Simulation summary

- Au3Ga2Bi2 (space group C2/m, No. 12): DFT-r2SCAN reflectivity at 450 nm 63 %, reflectivity at 550 nm 63 %, reflectivity at 633 nm 67 %, reflectivity at 650 nm 67 %
- Hf3CuC (space group Cmcm): DFT-r2SCAN reflectivity at 450 nm 36 %, reflectivity at 550 nm 51 %, reflectivity at 633 nm 57 %, reflectivity at 650 nm 57 %
- ε-Cu3Sn (space group Pmmn): DFT-r2SCAN reflectivity at 450 nm 61 %, reflectivity at 550 nm 56 %, reflectivity at 633 nm 48 %, reflectivity at 650 nm 46 %
- SrRhSi2 (space group P21/m, No. 11): DFT-r2SCAN reflectivity at 450 nm 41 %, reflectivity at 550 nm 44 %, reflectivity at 633 nm 48 %, reflectivity at 650 nm 47 %
- TlPdTe (space group C2/m, No. 12): r2SCAN+rVV10 reflectivity at 450 nm 52 %, reflectivity at 550 nm 52 %, reflectivity at 633 nm 50 %, reflectivity at 650 nm 50 %
- LuZn2 (space group Imma, No. 74): DFT-r2SCAN reflectivity at 450 nm 43 %, reflectivity at 550 nm 57 %, reflectivity at 633 nm 63 %, reflectivity at 650 nm 66 %
- La2Pd4AgAs3 (space group P-4m2, No. 115): DFT-r2SCAN reflectivity at 450 nm 45 %, reflectivity at 550 nm 43 %, reflectivity at 633 nm 43 %, reflectivity at 650 nm 44 %
- Y2Cu4ZnGe3 (space group P-4m2, No. 115): DFT-r2SCAN reflectivity at 450 nm 47 %, reflectivity at 550 nm 47 %, reflectivity at 633 nm 46 %, reflectivity at 650 nm 48 %